Task: estimate the DFT-PBEsol result for tellurium [P3121] (remark: doubtful: two programs disagree under PBEsol).
Answer: linear thermal expansivity along c at 300 K 4.384 ppm/°C
Measurements on it find a linear thermal expansion coefficient of -1.6 10⁻⁶/K (A8, along c).

Q: What does DFT-PBEsol give for CaAg2Te2 [P-3m1] (remark: doubtful: two programs disagree under PBEsol)?
A: The linear thermal expansivity along c at 300 K is 2.183 ppm/°C.

Task: estimate the DFT-PBEsol result for hexagonal close-packed strontium (remark: doubtful).
Answer: linear thermal expansivity along c at 300 K 22.50 ppm/°C
As measured, Sr (Fm-3m) has a linear thermal expansion coefficient of 23 10⁻⁶/K.